Computed values

r2SCAN gives polar o-Hf$_{0.5}$Zr$_{0.5}$O$_2$ with 6.25% of the cations replaced by Ba and 3.12% of the O sites left vacant as compensation ((001) film at 0% biaxial strain, one quasi-random Hf15Zr15Ba2O62 cell) (remark: not checked against measurements) a mean strain-clamped static permittivity, electronic plus ionic of 24.4, a static relative permittivity ε$_r$ along the film normal at constant strain of 26.8, an orientationally averaged ε$_∞$ of 4.80, a static relative permittivity ε$_r$ along the long axis a at constant strain of 22.0, an ε$_{22}$^S (static) of 24.5 and a static dielectric constant along the polar c axis at fixed strain of 26.8.
LDA predicts that polar orthorhombic (Pca21) Hf0.75Zr0.25O2 with Si on 3.12% of the cation sites (stress-free, one quasi-random Hf23Zr8SiO64 cell) has a mean strain-clamped static permittivity, electronic plus ionic of 22.7, a static relative permittivity ε$_r$ along the long axis a at constant strain of 19.7, an ε$_{22}$^S (static) of 25.2 and a static dielectric constant along the polar c axis at fixed strain of 23.3.
r2SCAN gives monoclinic (P21/c) Hf0.5Zr0.5O2 with Tb on 6.25% of the cation sites and compensating vacancies on 1.56% of the O sites (stress-free, one quasi-random Hf15Zr15Tb2O63 cell) a mean strain-clamped static permittivity, electronic plus ionic of 18.6, a minimum principal value of the static relative permittivity tensor at fixed strain of 15.8, a second-largest principal static permittivity at constant strain of 19.2 and a largest principal static dielectric constant at fixed strain of 20.8.
r2SCAN gives lanthanum-substituted tetragonal HfO$_2$ (P42/nmc) with a cation doping level of 6.25%, a compensating vacancy concentration of 1.56% of O sites and sequential dopant filling of adjacent cation layers parallel to (010) of the ferroelectric phase (stress-free, Hf30La2O63 cell) (remark: the same calculation in r2SCAN+rVV10 missed its lab check; the tetragonal cell is distorted, and is tetragonal only on average) a mean strain-clamped static permittivity, electronic plus ionic of 28.3, a minimum principal value of the static relative permittivity tensor at fixed strain of 23.9, a second-largest principal static permittivity at constant strain of 28.1 and a largest principal static dielectric constant at fixed strain of 32.8.
r2SCAN+rVV10 with PBEsol's Born charges and ε∞ gives perovskite CaTiO3 with 1 In for Ti and 1 Nb for Ti in 8 formula units (lowest arrangement found, stress-free, space group P1, pseudocubic axes a ≤ b ≤ c, single domain at 0 K and fixed strain) (remark: this method missed its lab check; the cell is polar, so this may be a frozen ferroelectric's response; r2SCAN+rVV10 overestimates undoped CaTiO3's permittivity) an average static dielectric constant of 151, a static k-value in the a direction of 208, a b-axis static k value of 151 and a static permittivity ε$_c$ of 94.9.
r2SCAN+rVV10 with PBEsol's Born charges and ε∞ gives TiO$_2$:In,W (rutile, 2 In_Ti + 1 W_Ti in 16 f.u.) (lowest arrangement found, stress-free, space group P1, the ideal rutile cell's axes a ≤ b, single domain at 0 K and fixed strain) (remark: this method missed its lab check; the rutile cell can't hold a distortion that may lower it; undoped rutile TiO2 comes out much too soft) an average static dielectric constant of 133, a static k-value in the a direction of 94.7, a b-axis static k value of 97.5 and a static permittivity ε$_c$ of 207.
LDA predicts that a periodic anatase TiO$_2$/SiO$_2$ (100) heterostructure (2 and 1 cation planes in turn, stress-free, space group P1, the ideal anatase cell's axes, single domain at 0 K and fixed strain) (remark: the same calculation in r2SCAN+rVV10 missed its lab check) has an average static dielectric constant of 26.1, a cross-plane static dielectric constant κ of 26.1, a static k-value in the a direction of 26.1, a b-axis static k value of 31.8 and a static permittivity ε$_c$ of 20.5.